According to CCSD(T)//ωB97X-D3(BJ), the gas-phase dissociative ionization e⁻ + SeCl(NMe2) → SeCl⁺ + NMe2 + 2 e⁻ (remark: not checked against measurements) has a thermochemical threshold energy at 0 K of 11.73 eV.

According to B2GP-PLYP-D3(BJ)//ωB97X-D3(BJ), the gas-phase ion-pair formation e⁻ + MoO2Cl(NMe2) → MoO2(NMe2)⁺ + Cl⁻ + e⁻ (remark: not checked against measurements) has a thermochemical threshold energy at 0 K of 8.66 eV.

According to PBE0-D3(BJ)//ωB97X-D3(BJ), the gas-phase dissociative ionization e⁻ + GeMe3(NHtBu) → GeMe2(NHtBu) + CH3⁺ + 2 e⁻ (remark: not checked against measurements) has a thermochemical threshold energy at 0 K of 13.18 eV.

At the PBE0-D3(BJ)//ωB97X-D3(BJ) level, e + CF2Br2 → Br + CF2Br+ + 2e (dissociative ionization, gas phase) shows a thermochemical threshold energy at 0 K of 11.07 eV.

At the B2GP-PLYP-D3(BJ)//ωB97X-D3(BJ) level, the gas-phase dissociative electron attachment e⁻ + SnH3(tBu) → SnH2(tBu)⁻ + H (remark: not checked against measurements) shows a thermochemical threshold energy at 0 K of 1.31 eV.

At the ωB97M-V//ωB97X-D3(BJ) level, the SnI3 + Cl⁺ + 2e⁻ channel in the electron ionization of gas-phase SnClI3 (remark: not checked against measurements) shows a thermochemical threshold energy at 0 K of 16.40 eV.

At the PBE0-D3(BJ)//ωB97X-D3(BJ) level, the gas-phase ion-pair formation e⁻ + Si2 → Si⁺ + Si⁻ + e⁻ (parent molecule: disilicon) (remark: not checked against measurements) shows a thermochemical threshold energy at 0 K of 10.09 eV.

According to CCSD(T)//ωB97X-D3(BJ), the gas-phase dissociative ionization e⁻ + SiCl2(NCMe) → SiCl2 + MeCN⁺ + 2 e⁻ (NCMe: acetonitrile) (remark: not checked against measurements) has a thermochemical threshold energy at 0 K of 12.53 eV.

At the ωB97M-V//ωB97X-D3(BJ) level, the gas-phase dissociative electron attachment e⁻ + AlEtCl2 → AlEtCl + Cl⁻ (remark: not checked against measurements) shows a thermochemical threshold energy at 0 K of 1.58 eV.

At the ωB97M-V//ωB97X-D3(BJ) level, the CHF2CF + F⁺ + 2e⁻ channel in the electron ionization of gas-phase CHF2CF2 (parent molecule: 1,1,2,2-tetrafluoroethyl radical) (remark: not checked against measurements) shows a thermochemical threshold energy at 0 K of 22.14 eV.

According to ωB97M-V//ωB97X-D3(BJ), the CFI2 + Br⁺ + 2e⁻ channel in the electron ionization of gas-phase CFBrI2 has a thermochemical threshold energy at 0 K of 14.14 eV.

According to PBE0-D3(BJ)//ωB97X-D3(BJ), the gas-phase ion-pair formation e⁻ + Mo(Me-amd)2 → Mo(Me-amd)⁺ + Me-amd⁻ + e⁻ (Me-amd: N,N'-dimethylacetamidinato) (remark: not checked against measurements) has a thermochemical threshold energy at 0 K of 8.33 eV.

According to r2SCAN-D4//ωB97X-D3(BJ), the gas-phase ion-pair formation e⁻ + SH(NEtMe) → SH⁻ + NEtMe⁺ (rearranged) + e⁻ (remark: not checked against measurements) has a thermochemical threshold energy at 0 K of 5.41 eV.

At the PBE0-D3(BJ)//ωB97X-D3(BJ) level, the formation of the Sn(NH2)⁺/NH2⁻ ion pair in electron collisions with free Sn(NH2)2 molecules (remark: not checked against measurements) shows a thermochemical threshold energy at 0 K of 9.21 eV.

At the B2GP-PLYP-D3(BJ)//ωB97X-D3(BJ) level, the gas-phase dissociative ionization e⁻ + SnMe2Br2 → SnMeBr2⁺ + CH3 + 2 e⁻ (remark: not checked against measurements) shows a thermochemical threshold energy at 0 K of 10.33 eV.

At the PBE0-D3(BJ)//ωB97X-D3(BJ) level, the gas-phase dissociative ionization e⁻ + BCl2(Me-amd) → BCl(Me-amd)⁺ + Cl + 2 e⁻ (Me-amd: N,N'-dimethylacetamidinato) (remark: not checked against measurements) shows a thermochemical threshold energy at 0 K of 9.87 eV.

According to ωB97M-V//ωB97X-D3(BJ), e + SiFI3 → I + SiFI2+ + 2e (dissociative ionization, gas phase) (remark: not checked against measurements) has a thermochemical threshold energy at 0 K of 10.49 eV.

At the B2GP-PLYP-D3(BJ)//ωB97X-D3(BJ) level, the gas-phase dissociative electron attachment e⁻ + WPhCl5 → WPhCl4⁻ + Cl (remark: not checked against measurements) shows a thermochemical threshold energy at 0 K of -0.87 eV.

At the r2SCAN-D4//ωB97X-D3(BJ) level, the gas-phase dissociative ionization e⁻ + InMeBr → InBr⁺ + CH3 + 2 e⁻ (remark: not checked against measurements) shows a thermochemical threshold energy at 0 K of 9.76 eV.

At the ωB97M-V//ωB97X-D3(BJ) level, the gas-phase dissociative ionization e⁻ + ZnMeI → ZnI + CH3⁺ + 2 e⁻ (remark: not checked against measurements) shows a thermochemical threshold energy at 0 K of 12.82 eV.

According to r2SCAN-D4//ωB97X-D3(BJ), the gas-phase dissociative ionization e⁻ + SiMe2(NH2)2 → SiMe2(NH2)⁺ + NH2 + 2 e⁻ (remark: not checked against measurements) has a thermochemical threshold energy at 0 K of 10.15 eV.

According to r2SCAN-D4//ωB97X-D3(BJ), the dissociative (e,2e) reaction of gas-phase CrO2H2 leading to atomic O and rearranged Cr(O)H2⁺ (remark: not checked against measurements; the double hybrid and the other functionals disagree) has a thermochemical threshold energy at 0 K of 13.79 eV.

According to B2GP-PLYP-D3(BJ)//ωB97X-D3(BJ), the gas-phase dissociative electron attachment e⁻ + Nb(NtBu)Cl → NbCl⁻ + NtBu (remark: not checked against measurements; a ground state's spin is unsure) has a thermochemical threshold energy at 0 K of 4.86 eV.

At the PBE0-D3(BJ)//ωB97X-D3(BJ) level, the gas-phase dissociative ionization e⁻ + ZrCpBr → ZrCp⁺ + Br + 2 e⁻ (remark: not checked against measurements) shows a thermochemical threshold energy at 0 K of 10.34 eV.